With strained cells' levels (r2SCAN, without spin-orbit coupling), we obtain for monoclinic P2Pb2Se6 in P2_1/c (temperature: 900, bands: hse06, carriers: electrons, doping: 19) an electron deformation potential of 0.5 eV.

Calculations on tetragonal ordered Ga0.5Al0.5Sb in P-4m2 with strained cells' levels (r2SCAN, without spin-orbit coupling) yield an electron deformation potential of 4.1 eV.

Calculations on cubic ordered Mg0.25Zn0.75S in P-43m with strained cells' levels (r2SCAN, without spin-orbit coupling) yield an electron deformation potential of 5.6 eV.

Calculations on MgCdSe2 in P-4m2 with strained cells' levels (r2SCAN, without spin-orbit coupling) yield an electron deformation potential of 3.2 eV.

With strained cells' levels (r2SCAN, without spin-orbit coupling), we obtain for Al2AsP in R3m an electron deformation potential of 3.0 eV.

With strained cells' levels (r2SCAN, without spin-orbit coupling), we obtain for monoclinic magnesium cadmium zinc selenide (Mg2CdZn2Se5) in C2 (temperature: 900, bands: hse06, carriers: electrons, doping: 19) an electron deformation potential of 4.4 eV.

With strained cells' levels (r2SCAN, without spin-orbit coupling), we obtain for Ca2Ni3O8 in C2/m an electron deformation potential of 1.5 eV.

With strained cells' levels (r2SCAN, without spin-orbit coupling), we obtain for monoclinic silver zinc gallium selenide (AgZnGaSe3) in Cm an electron deformation potential of 5.5 eV.

Calculations on tetragonal AlFO4Sr3 in I4/mcm with strained cells' levels (r2SCAN, without spin-orbit coupling) yield an electron deformation potential of 6.1 eV.

With strained cells' levels (r2SCAN, without spin-orbit coupling), we obtain for tetragonal magnesium mercury cadmium sulfide (MgHgCd2S4) in I-42m an electron deformation potential of 3.6 eV.

With strained cells' levels (r2SCAN, without spin-orbit coupling), we obtain for orthorhombic calcium lead selenide (Ca3PbSe4) in Pmmm an electron deformation potential of 3.0 eV.

Calculations on rhombohedral MgO3Sb in R3 with strained cells' levels (r2SCAN, without spin-orbit coupling) yield an electron deformation potential of 3.9 eV.